{"compound": "Mg5BaSb4", "space_group": "I-4m2", "method": "r2SCAN+rVV10", "enthalpy of formation [eV per atom]": -0.7}
{"compound": "ordered PtSn0.5Si0.5", "space_group": "P2_1/m", "method": "DFT (r2SCAN)", "enthalpy of formation [eV per atom]": -0.6}